| Formula | Symmetry | Method | Remark | Result |
|---|---|---|---|---|
| Tm2GaAs2 | P4/nmm | DFT (r2SCAN) | 4f moments left out | net spin moment 0.00 Bohr magnetons per atom |
| HfAl4C4 | P63mc | hybrid DFT (HSE06) | - | calculated bandgap energy 0.64 eV |